Computed values

DFT-PBEsol predicts that orthorhombic H4 Pt1 Sr1 in #71 has a K_0 of 44 GPa.

Stillinger-Weber (force field) predicts that orthorhombic ordered Hg₀.₆Zn₀.₄S in #44 has a lowest zone-center optical phonon frequency (negative if imaginary) of 43.59 cm-1.

DFT-PBEsol predicts that cubic K2 O6 Ru1 Zr1 in #225 has a V/N of 12.6 Å³/atom.

DFT-r2SCAN predicts that rhombohedral Mo1 O6 Ta1 V2 in #146 (at 2.5 GPa) (remark: doubtful) has a lowest zone-center optical phonon frequency (negative if imaginary) of 148.3 cm-1.

LC-ωPBE gives orthorhombic Cs2 Li1 Mn2 Na1 Te4 in #21 (remark: not the ground state) a magnetic moment per atom of 1.00 μB per atom.

DFT-PBEsol gives monoclinic H2 K2 S1 in #15 a V/N of 19.6 Å³/atom.

DFT-HSE06 gives orthorhombic Bi1 Fe2 O8 Sb1 in #71 (+0.8% uniaxial strain along [100]) a magnetic moment per atom of 0.00 μB per atom.

DFT-PBEsol predicts that trigonal dihafnium sulfide in #164 has a mean density of states in a window of roughly ±0.2 eV centred on E_F of 0.275 states/eV per atom, a ⟨v_F⟩ of 4.938 10⁵ m/s, a G_Hill of 64.04 GPa, a Young's modulus (Voigt–Reuss–Hill average) of 167.8 GPa, a c11 of 222.0 GPa and a c12 of 94.18 GPa.

rev-vdW-DF2 gives tetragonal Bi1 Ca2 K2 Sb1 in #99 a V/N of 39.8 Å³/atom.

DFT-PBEsol predicts that K2BiIO6 in Fm-3m has a relative permittivity ε_r (electronic contribution, averaged over directions) of 5.598, a long-wavelength index of refraction (isotropic average) of 2.366 and a Δn (n_e − n_o) of 0.000.

DFT-r2SCAN predicts that GeSi6C in P-42m has a V/N of 17.5 Å³/atom.

DFT-HSE06 gives Pb5SSe3Te in R3m a calculated lowest direct bandgap of 0.889 eV.

DFT-PBEsol predicts that orthorhombic Pb2 S3 Sn1 in #71 (+1% biaxial strain in the (010) plane) has an elastic strain energy of 2.432 meV atom⁻¹ and a mean in-plane stress (negative in compression) of 1.518 GPa.

DFT-PBEsol predicts that hexagonal As1 Cu3 Fe3 Sb2 in #174 (remark: not the ground state) has a V/N of 15.4 Å³/atom.

WC gives CsSn2F5 in I4/mmm a K_0 of 38 GPa.

DFT-PBEsol gives tetragonal Ba1 N2 S4 Sr1 Ta2 in #107 a V/N of 19.5 Å³/atom.

DFT-r2SCAN predicts that orthorhombic Al7 Ru1 in #65 has a ρ_calc of 4.030 g/cm^3, an average nearest-neighbor distance ⟨d_NN⟩ of 2.721 Å, a unit-cell parameter a of 5.471 Å, a cell parameter along the b axis of 7.862 Å, a unit-cell parameter c of 5.555 Å and an average nearest-neighbor distance at the 12-coordinate Ru site of 2.753 Å.

r2SCAN+rVV10 predicts that orthorhombic F2 In1 Tl1 in #74 has a V/N of 19.7 Å³/atom.

r2SCAN+rVV10 predicts that WO2Cl2 in Pmc21 has a lowest zone-center optical phonon frequency (negative if imaginary) of 51.59 cm-1.

MACE-MPA-0 (machine-learned potential) predicts that orthorhombic Bi1 Sb3 Sc4 in #65 has a K_0 of 64 GPa.

DFT-PBEsol gives monoclinic Ba4 S1 Se7 Si2 in #6 a formation energy from the elements of -1.51 eV/atom.

DFT-PBEsol predicts that monoclinic Cs3 In1 O6 Tl2 in #12 has a V/N of 17.5 Å³/atom.

DFT-HSE06 gives tetragonal F4 Rb2 V1 in #139 a max. atomic spin moment m_s of 2.443 Bohr magnetons.

r2SCAN+SOC predicts that Lu4SnC2Sb in P-6m2 has a formation energy from the elements of -0.82 eV/atom.

DFT-PBEsol predicts that TlGa3Te4S4 in P1 has a V/N of 25.0 Å³/atom.

DFT-PBEsol predicts that tetragonal Au4 Ba1 O4 Sr1 in #119 has a hole effective mass m_h* harmonically averaged over directions of 0.312 m_0 and a maximum zone-centre vibrational frequency of the computational cell of 549.7 cm-1.

vdW-DF2 predicts that monoclinic Ge1 Mo1 Si3 V1 in #8 has a V/N of 14.7 Å³/atom.

PET-MAD-S 1.6 (machine-learned potential) predicts that orthorhombic Ba1 Ge1 Sn1 Zn2 in #44 (remark: doubtful: the cell is unstable against strain in DFT) has a K_0 of 48 GPa.

TM gives tetragonal Ga1 In1 Pt5 in #123 a formation energy from the elements of -0.36 eV/atom.

DFT-PBEsol gives triclinic Al2 Ca1 Se6 Zn2 in #1 a calculated band gap E_g of 1.83 eV.

PET-OMAD-S (machine-learned potential) predicts that orthorhombic Cd1 Te6 Zn5 in #25 has a direction-averaged lattice contribution to the thermal conductivity at room temperature of 7.591 W m⁻¹ K⁻¹ and an orientation-averaged phonon thermal conductivity at room temperature for isotopically pure material of 7.786 W m⁻¹ K⁻¹.

DFT-r2SCAN gives rhombohedral ordered In₀.₇₅Al₀.₂₅P in #160 (on the lattice of In3AlAs4) an average nearest-neighbor distance ⟨d_NN⟩ of 2.562 Å and an average nearest-neighbor distance at the 4-coordinate P site of 2.599 Å.